Calculated properties

compound; system; theory; remark; segregation energy from the Rh lattice interior, most stable bulk site as reference (negative = stable segregation) [eV]
Ga diffusion along the Rh(111)/Ti-terminated TiN(111) coincidence interface; matched at 16:13 surface cells, rotated by 13.9°, TiN strained by -0.4% and -0.4%; DFT-PBEsol; "the same calculation in r2SCAN missed its lab check; an idealized interface; metastable, as the host can rebuild around the defect"; -0.11
Ru diffusion along the coincidence-site-lattice interface between Rh(111) and Al-terminated α-Al2O3(0001); matched at 3:1 surface cells, rotated by 30°, Al2O3 strained by -2.2% and -2.2%; DFT-r2SCAN; "this method missed its lab check; an idealized interface; not relaxed in its magnetic state; the cell's two interfaces act on each other across the thin layer"; -0.10